{"compound": "gas-phase ion-pair formation e⁻ + n-C3F7 → C2F5⁺ + CF2⁻ + e⁻", "system": "parent molecule: heptafluoropropyl radical", "method": "PBE0-D3(BJ)//ωB97X-D3(BJ)", "remark": "not checked against measurements", "thermochemical threshold energy at 0 K [eV]": 11.40}
{"compound": "aqueous cleavage of the Si-O bond of Si(OH)3-OH by NH2OH (by its O)", "system": "3 additional explicit water molecules, 1 M etchant, associative mechanism", "method": "ωB97M-V/C-PCM//B3LYP-D4", "remark": "this method missed its lab check", "Gibbs energy barrier at 25 °C (largest rise from the reactants or any minimum reached first) [kJ/mol]": 77.7, "log10 of the Eyring rate per bond in s⁻¹ (25 °C, 1 mol/L of etchant)": -0.8}
{"compound": "otherwise hydrogen-covered silicon (110) surface", "system": "reaction CH3* + H* → CH4(g) (recombinative desorption) at two bonded surface atoms (Si-CH3 and Si-H), periodic surface cell, 1.25 nm²", "method": "rev-vdW-DF2//r²SCAN+rVV10", "remark": "r2SCAN+rVV10 missed its lab check on barriers", "activation barrier (from the start of the path) [eV]": 2.84, "reverse barrier (from the adsorbed products) [eV]": 1.22}
{"compound": "beta-Si3N4", "space_group": "P6_3/m, no. 176", "system": "Si–vacancy defect pair (SiN–VN), charge +1, spin 1/2, on the N site with 3 Si at a mean 1.73 Å and the N site with 3 Si at a mean 1.74 Å, about C1 symmetry, nucleus: Si with 2 N at 1.79 to 1.82 Å and 1 Si at 2.22 Å, 2.62 Å from the atom with the most spin", "method": "PBEsol on HSE06 geometries", "net spin on the atom (in its Voronoi cell) [electrons]": 0.169}
{"compound": "corundum (Al2O3)", "system": "C at an interstitial site (C_i), spin-polarized, total moment 0 μB at charge state +4 and 1 μB at charge state +3, not the lowest-energy structure but a metastable one at charge state +4", "method": "HISS", "remark": "the same atoms are lower as another defect; an unsure charge correction; such values missed their lab check", "emission width at 0 K (electron capture at charge +4) [eV]": 0.90}
{"compound": "gas-phase reaction MoO2Br2 + SiF(OH)(OSiH3)2 → MoO2(OSiF(OSiH3)2)Br + HBr", "system": "second reactant: a molecular model of a silanol beside a fluoride; surface modeled: silica", "method": "PW6B95-D3(BJ)//ωB97X-D3(BJ)", "remark": "not checked against measurements", "activation enthalpy at 298 K (from separated reactants, singlet path) [kJ/mol]": 31.3}
{"compound": "clean copper (111) surface", "system": "tetrakis(dimethylamido)zirconium adsorbed on a full inhibitor layer of butanethiol (bound by BuSH → C4H9S* + ½ H2; 6.1 per nm²), less one molecule per cell,, 1.48 nm² periodic slab, gas held at 10 Pa", "method": "transition-state theory on r²SCAN+rVV10", "remark": "not checked against measurements; with estimated vibrations", "log10 of the equilibrium fractional coverage by the intact molecule, ignoring reactions (250 °C)": -9.3}
{"compound": "C2H6 adsorbed on Si-terminated Mo5Si3(110)", "method": "r²SCAN+rVV10//rev-vdW-DF2", "remark": "the same calculation in rev-vdW-DF2 missed its lab check on binding energies", "harmonic free energy of adsorption at 10 Pa (200 °C) [eV]": 0.67, "harmonic free energy of adsorption at 10 Pa (300 °C) [eV]": 0.85, "harmonic free energy of adsorption at 10 Pa (400 °C) [eV]": 1.03}
{"compound": "a-InGaZnO4 (low density, 5.53 g/cc)", "system": "In atom (bonded to 5 O; 3.53 Å from the defect) at interstitial H (charge -1; as a hydroxyl; nearest metals In at 2.6 Å, Ga at 2.6 Å, Ga at 3.1 Å, In at 3.3 Å and Ga at 3.4 Å)", "method": "r²SCAN", "remark": "not checked against measurements; a learned potential made the glass; metals trap two of the electrons, and in HSE06 such forms are almost never as stable as charge +1; without the cell's charged background, about 0.2 eV higher per unit of positive charge; with the core hole its sign may differ", "initial-state In 1s binding-energy shift (relative to its element's mean in the defect-free film) [eV]": 0.06, "initial-state In 1s binding-energy shift (relative to the same atom without the defect) [eV]": 0.17}
{"compound": "Si2ON2", "space_group": "Cmc21", "system": "interstitial Ag", "method": "r²SCAN with HSE06 band edges", "remark": "a lower state may be missing; the carriers may be the host's own", "zero phonon line (hole capture at charge -1) [eV]": 4.95, "relaxation energy (hole capture at charge -1) [eV]": 1.81, "mean phonon energy (hole capture at charge -1) [meV]": 55, "classical barrier to nonradiative capture (hole capture at charge -1) [eV]": 1.36, "emission width at 300 K (hole capture at charge -1) [eV]": 0.84}
{"compound": "Cl at an interstitial site in amorphous Ga-Zn oxide (Ga:Zn = 2:1 at. ratio)", "system": "relative to ½Cl2 with EF at the conduction band minimum, for a site whose q = -1 configuration is chloride, Cl bridging Ga at 2.26 Å and Zn at 2.55 Å", "method": "HSE06", "remark": "a learned potential made the glass; not checked against measurements; one site in one model; includes a lasting rearrangement of the glass", "formation energy (charge -1) [eV]": -0.33}
{"compound": "AlH(CH3)I on Al-terminated θ-CuAl2(001)", "method": "detailed balance with unit sticking on RPBE//rev-vdW-DF2", "remark": "the same calculation in rev-vdW-DF2 missed its lab check on binding energies", "log10 of the desorption rate constant in s⁻¹ (200 °C)": 5.0, "log10 of the desorption rate constant in s⁻¹ (300 °C)": 7.1, "log10 of the desorption rate constant in s⁻¹ (400 °C)": 8.6}